Calculated properties

* AuSnSb<sub>2</sub> in I-42d, substitutional indium on the tin site (In<sub>Sn</sub>), 1 out of 8: BEEF-vdW (remark: doubtful: it includes the strain energy of another functional's geometry) substitution energy 0.1 eV
* Ca<sub>2</sub>SCl<sub>2</sub> in R-3m, substitutional selenium on the sulfur site (Se<sub>S</sub>), 1 out of 7: vdW-DF-cx substitution energy 0.5 eV
* Ta<sub>3</sub>TiV<sub>2</sub>C<sub>6</sub> in P3m1, substitutional silicon on the carbon site (Si<sub>C</sub>) (site 2 of 6), 1 out of 24: r2SCAN+rVV10 (remark: doubtful: the cells may differ in a second way, such as a distortion that only some of them made, so their differences needn't come from the stated change) substitution energy 4.0 eV
* A15 Nb<sub>3</sub>Si in Pm-3n, substitutional rhenium on the niobium site (Re<sub>Nb</sub>), 1 out of 24: PET-OMat-S (machine-learned potential) substitution energy -0.1 eV
* Cd<sub>6</sub>STe<sub>5</sub> in P3m1, substitutional aluminum on the cadmium site (Al<sub>Cd</sub>) (site 4 of 6), 1 out of 18: PET-OMat-S (machine-learned potential) substitution energy 0.4 eV
* Ca<sub>3</sub>V<sub>2</sub>O<sub>8</sub> in C2/m, substitutional lead on the calcium site (Pb<sub>Ca</sub>) (site 2 of 2), 1 out of 12: r2SCAN+rVV10 (remark: doubtful: the cell isn't fully relaxed) substitution energy 4.5 eV
* Zr<sub>2</sub>Pd<sub>4</sub>ZnAl in P-3m1, substitutional cobalt on the palladium site (Co<sub>Pd</sub>) (next to 4 Pd, 3 Zn and 4 Zr), 1 out of 16: AM05 (remark: doubtful: it includes the strain energy of another functional's geometry) substitution energy 0.9 eV
* Ba<sub>2</sub>ZnO<sub>3</sub> in C2/c, substitutional platinum on the zinc site (Pt<sub>Zn</sub>), 1 out of 4: r2SCAN substitution energy 3.4 eV
* ScPd<sub>2</sub>Cu in P4/mmm, substitutional silver on the copper site (Ag<sub>Cu</sub>), 1 out of 8: SevenNet-l3i5 (machine-learned potential) substitution energy 0.2 eV
* LaIr<sub>4</sub>Zn<sub>8</sub> in C2/m, substitutional indium on the zinc site (In<sub>Zn</sub>) (next to 4 Ir and 6 Zn), 1 out of 16: PET-MAD-S 1.6 (machine-learned potential) substitution energy 0.4 eV
* Y4SiGeTe2 in P2/m, As substituting for Te (site 1 of 2), 1 in 8: PET-OMAD-S (machine-learned potential) substitution energy 0.6 eV
* YFeIrSi<sub>2</sub> in I-4m2, substitutional manganese on the iron site (Mn<sub>Fe</sub>), 1 out of 5: r2SCAN+rVV10 substitution energy -0.6 eV